First-principles data

rev-vdW-DF2 gives cyclo-CH(SiH2)CHCHCHCH adsorbed on the Co/Si-terminated CoSi(100) surface a minimum adsorbate–surface Si–Co distance of 2.27 Å, a minimum Si-Si bond length between adsorbate and surface of 2.68 Å, a minimum adsorbate–surface H–Co distance of 1.57 Å, a minimum adsorbate–surface C–Co distance of 2.02 Å, a minimum adsorbate–surface C–Si distance of 1.95 Å and a longest Si-H bond length in the adsorbate of 1.77 Å.
r2SCAN+rVV10 gives SiH2(NMe2)2 adsorbed on bare CoSi2(111), ending in a Si-Co-Si trilayer (coverage 0.91 per nm², intact) (remark: partly dissociated, with a bond stretched by over 18%) a shortest Si-Co bond length between adsorbate and surface of 2.36 Å, a shortest N-Si bond length between adsorbate and surface of 1.85 Å, a largest Δd(Si-N) on adsorption of 0.340 Å and a largest Δd(C-N) on adsorption of 0.025 Å.
vdW-DF2 predicts that Co(0001) with adsorbed SiH3Cl and no other surface species or termination layer (coverage 1.19 per nm², reacted: split into SiH2Cl (on Co) and H (on Co), 1 Si-H bond opened) has a shortest Si-Co bond length between adsorbate and surface of 2.26 Å.